Calculated properties

formula; symmetry; functional; remark; highest phonon wavenumber at q = 0 (without LO–TO splitting) [1/cm]
NbTaS3Te; No. 156; r²SCAN+D3(BJ); without LO-TO splitting; 383
IrPTe; No. 198; PBEsol; without LO-TO splitting; 379